Computed values

| formula | system | theory | remark | IR band intensity per simulation cell (electric field along the surface normal) [km/mol] |
|---|---|---|---|---|
| α-cristobalite SiO2(101) with 4.9 single silanols per nm² | band of the O-H stretch of hydrogen-bonded OH bonded to Si (2 modes per cell) at the reacting site before the step Hf-O-H* + ZrCl4 → Hf-O-ZrCl3* + HCl (earlier: HfCl4 binds at O-H and loses Cl as HCl, then H2O replaces the grafted group's Cl with OH, releasing HCl (three times)), 1.6 nm² cell | r2SCAN+rVV10 | not checked against measurements | 450 |